Calculated properties

Q: What does HSE06 give for Mg on Si's site next to interstitial C in 4H-SiC [P63mc] (on the quasi-cubic site of Si, net spin 0 μB at charge +2 and 1 μB at charge +1, in a metastable form at charge +1) (remark: the same atoms are lower as another defect)?
A: The transition level above valence band (+2/+1) is 1.00 eV and the transition level below conduction band (+2/+1) is 2.14 eV.

Q: What does r2SCAN give for a vacancy of Ge next to interstitial Li in diamond-cubic Ge [Fd-3m] (net spin 2 μB at charge -1 and 1 μB at charge -2) (remark: the spin is unsure; depends on the cell's size; less sure for a partly filled level; this method missed its lab check)?
A: The transition level above valence band (-1/-2) is 0.25 eV and the transition level below conduction band (-1/-2) is 0.20 eV.

Q: What does r2SCAN+rVV10 on r2SCAN geometries give for amorphous Na2Si2O5 with one added Mo atom (ensemble mean over amorphous models, lowest-energy site in each) (remark: not checked against measurements; a learned potential made the glass)?
A: The transition level above valence band (+3/+2) is 1.65 eV, the transition level above valence band (+2/+1) is 2.81 eV and the transition level above valence band (+1/0) is 2.94 eV.

Task: estimate the DD-RSH-CAM result for Pd_Al in ordered Ga0.25Al0.75P [P-43m] (chemically ordered alloy) (remark: less sure for a partly filled d or f shell; a charge may not be stable).
Answer: transition level above valence band (+2/+1) 0.01 eV and transition level below conduction band (+2/+1) 2.45 eV

Q: What does DD-RSH-CAM give for interstitial Cr in Pb2ZrTiO6 [R3m] (remark: a lower state may be missing; less sure for a partly filled d or f shell; a charge may not be stable; an unsure finite-size correction; this method missed its lab check)?
A: The transition level above valence band (+6/+4) is 0.17 eV.

Q: What does r2SCAN+rVV10 with spin–orbit coupling give for an adatom of F on free-standing monolayer GeSe (puckered) (remark: such values missed their lab check)?
A: The transition level above valence band (+1/-1) is 0.50 eV, the transition level below conduction band (+1/-1) is 1.07 eV and the transition level relative to the vacuum level (+1/-1) is -4.47 eV.

Q: What does HSE06 give for Ta_C in Si2CN4 [Aea2] (remark: spin-orbit coupling matters here, and is left out; less sure for a partly filled d or f shell; the carriers may be the host's own; a charge may not be stable; the host's gap may be too narrow; this method missed its lab check)?
A: The transition level above valence band (-1/-3) is 4.39 eV and the transition level below conduction band (-1/-3) is 1.39 eV.

Q: What does HSE06 give for C_O in alpha-Ga2O3 [R-3c] (remark: an unsure finite-size correction; the host's gap may be too narrow)?
A: The transition level above valence band (+6/+4) is 2.19 eV and the transition level below conduction band (+6/+4) is 2.45 eV.

Task: estimate the HSE06 result for Pt_Al in ordered Sc0.125Al0.875N [Cm] (ordered-alloy cell, site 2a, N coordination number 4, mean interatomic distance to these N atoms 1.91 Å) (remark: spin-orbit coupling matters here, and is left out; less sure for a partly filled d or f shell; the host's gap may be too narrow).
Answer: transition level above valence band (-1/-2) 3.28 eV, transition level below conduction band (-1/-2) 2.06 eV, transition level above valence band (-2/-3) 3.97 eV and transition level below conduction band (-2/-3) 1.38 eV

Task: estimate the DD-RSH-CAM result for Co_i in cubic Sc2O3 [Ia-3] (remark: a lower state may be missing; less sure for a partly filled d or f shell; a charge may not be stable; the host's gap may be too wide; this method missed its lab check).
Answer: transition level above valence band (-2/-3) 7.26 eV and transition level below conduction band (-2/-3) 0.02 eV

Task: estimate the HSE06 result for Bi_Mg in ordered Mg0.25Zn0.75Se [P-43m] (chemically ordered alloy) (remark: spin-orbit coupling matters here, and is left out; the host's gap may be too narrow).
Answer: transition level above valence band (+1/0) 2.30 eV and transition level below conduction band (+1/0) 0.34 eV

Task: estimate the G0W0@r2SCAN + r2SCAN relaxation energies result for W_i in baddeleyite (ZrO2) (remark: a lower state may be missing; spin-orbit coupling matters here, and is left out; less sure for a partly filled d or f shell; a charge may not be stable; the host's gap may be too narrow; not converged with the cell's size; not checked against measurements).
Answer: transition level above valence band (-1/-2) 4.88 eV

Task: estimate the HSE06 result for Ti on Hf's site next to interstitial Li in monoclinic HfO2 [P21/c] (net spin 0 μB at charge +1 and 1 μB at charge 0).
Answer: transition level above valence band (+1/0) 3.36 eV and transition level below conduction band (+1/0) 2.36 eV

Task: estimate the rev-vdW-DF2 result for substrate-free 1L-WSi2N4 with one adsorbed Au atom (remark: such values missed their lab check).
Answer: transition level above valence band (+1/0) -0.23 eV, transition level below conduction band (+1/0) 2.31 eV, transition level relative to the vacuum level (+1/0) -5.58 eV, transition level above valence band (0/-1) 0.71 eV, transition level below conduction band (0/-1) 1.36 eV and transition level relative to the vacuum level (0/-1) -4.63 eV

Task: estimate the G0W0@r2SCAN + r2SCAN relaxation energies result for Nb_Be in bromellite (BeO) (remark: less sure for a partly filled d or f shell; an unsure finite-size correction; a charge may not be stable; the host's gap may be too narrow; not converged with the cell's size; not checked against measurements).
Answer: transition level above valence band (-2/-3) 9.53 eV

Q: What does HSE06 give for Er_Zn in zinc-blende ZnTe (remark: the carriers may be the host's own; spin-orbit coupling matters here, and is left out; this method missed its lab check; 4f levels left out)?
A: The transition level above valence band (+1/-1) is 2.11 eV and the transition level below conduction band (+1/-1) is 0.22 eV.

Task: estimate the HSE06 result for Pd_Bi in BiSbTe3 [P2/m] (chemically ordered alloy) (remark: an unsure finite-size correction; spin-orbit coupling matters here, and is left out; less sure for a partly filled d or f shell; a less sure level; this method missed its lab check).
Answer: transition level above valence band (0/-1) 0.12 eV and transition level below conduction band (0/-1) 0.52 eV

Q: What does r2SCAN give for V_Zr in zircon-type ZrSiO4 (total magnetization (μB): 1 for q = -1, 0 for q = -2) (remark: one charge is never the lowest (negative U); this method missed its lab check)?
A: The transition level above valence band (-1/-2) is 0.75 eV and the transition level below conduction band (-1/-2) is 4.48 eV.

Q: What does DD-RSH-CAM give for H_i in ordered In0.25Al0.75As [P-43m] (chemically ordered alloy) (remark: a lower state may be missing; this method missed its lab check)?
A: The transition level above valence band (+1/-1) is 1.05 eV and the transition level below conduction band (+1/-1) is 1.21 eV.

Q: What does HSE06 give for Sc_Hf in HfSiO4 [I4_1/amd] (remark: less sure for a partly filled d or f shell; a lower state may be missing; the host's gap may be too narrow; not checked against measurements)?
A: The transition level above valence band (+1/-1) is 0.56 eV and the transition level below conduction band (+1/-1) is 6.68 eV.

Q: What does HSE06 on r2SCAN geometries give for one extra W atom in organosilicate glass (SiCOH) with a 1:1 methyl:Si ratio (ensemble mean over amorphous models, lowest-energy site in each) (remark: not checked against measurements; the glass is a bond-switching model)?
A: The transition level above valence band (+2/+1) is 1.57 eV and the transition level above valence band (+1/0) is 3.05 eV.

Task: estimate the DD-r2SCAN result for Ir_Al in wurtzite AlN (total magnetization (μB): 1 for q = +1, 2 for q = 0).
Answer: transition level above valence band (+1/0) 2.70 eV and transition level below conduction band (+1/0) 3.95 eV

Task: estimate the rev-vdW-DF2 result for Co adatom defect on a suspended 1T-HfS2 monolayer (remark: depends on the cell's size; such values missed their lab check).
Answer: transition level above valence band (0/-1) 1.05 eV, transition level below conduction band (0/-1) 0.17 eV and transition level relative to the vacuum level (0/-1) -5.47 eV

Task: estimate the r2SCAN with HSE06 band edges result for Mg_i in ordered Ga0.125Al0.875N [Cm] (chemically ordered alloy) (remark: a lower state may be missing; the carriers may be the host's own; the host's gap may be too narrow).
Answer: transition level above valence band (+2/0) 4.16 eV and transition level below conduction band (+2/0) 1.07 eV

Task: estimate the r2SCAN result for Si-rich a-SiN:H (13% H) containing one added Rh atom (ensemble mean over amorphous models, lowest-energy site in each) (remark: not checked against measurements; the glass is a bond-switching model; a charge between them is left out, as it didn't stay on the guest; inside a band).
Answer: transition level above valence band (+3/+1) -0.43 eV

Q: What does HSE06 give for Y_Mo with an adjacent Te vacancy in freestanding single-layer 2H-MoTe2 (remark: such values missed their lab check)?
A: The transition level above valence band (-1/-2) is 1.42 eV, the transition level below conduction band (-1/-2) is 0.15 eV and the transition level relative to the vacuum level (-1/-2) is -3.80 eV.

Q: What does G0W0@r2SCAN + r2SCAN relaxation energies give for interstitial Ag in CaF2 [Fm-3m] (remark: a lower state may be missing; less sure for a partly filled d or f shell; an unsure finite-size correction; the carriers may be the host's own; a charge may not be stable; the host's gap may be too narrow; not converged with the cell's size; not checked against measurements)?
A: The transition level above valence band (+2/+1) is 2.15 eV.

Q: What does r2SCAN give for V_Al in θ-Al2O3 (4-fold O-coordinated Al site, mean distance 1.77 Å, total magnetic moment 2 μB for q = -1 and 1 μB for q = -2, metastable configuration for q = -2) (remark: this method missed its lab check)?
A: The transition level above valence band (-1/-2) is 1.52 eV and the transition level below conduction band (-1/-2) is 4.05 eV.

Task: estimate the DD-RSH-CAM result for interstitial Ru in Ge4Se3S [P-1] (an ordered alloy) (remark: a lower state may be missing; less sure for a partly filled d or f shell; a charge may not be stable; this method missed its lab check).
Answer: transition level above valence band (+2/+1) 0.61 eV, transition level below conduction band (+2/+1) 0.81 eV, transition level above valence band (+1/0) 0.66 eV, transition level below conduction band (+1/0) 0.75 eV, transition level above valence band (0/-1) 0.82 eV and transition level below conduction band (0/-1) 0.59 eV

Task: estimate the HSE06 result for H_i in ordered Ga0.75Al0.25P [P-43m] (chemically ordered alloy) (remark: a lower state may be missing).
Answer: transition level above valence band (+1/-1) 1.29 eV and transition level below conduction band (+1/-1) 1.00 eV

Task: estimate the DD-r2SCAN result for the (Te_Si–Bi_Si) defect complex in diamond cubic Si [Fd-3m] (total magnetization (μB): 1 for q = +2, 0 for q = +1) (remark: one charge is never the lowest (negative U); it has rearranged away from the named sites; the pair isn't bound at some charges).
Answer: transition level above valence band (+2/+1) 0.09 eV and transition level below conduction band (+2/+1) 1.06 eV

Q: What does DD-RSH-CAM give for Nb_Mg in ordered Mg0.125Zn0.875Se [F-43m] (chemically ordered alloy) (remark: less sure for a partly filled d or f shell)?
A: The transition level above valence band (+2/+1) is 0.74 eV, the transition level below conduction band (+2/+1) is 2.46 eV, the transition level above valence band (+1/0) is 2.71 eV and the transition level below conduction band (+1/0) is 0.49 eV.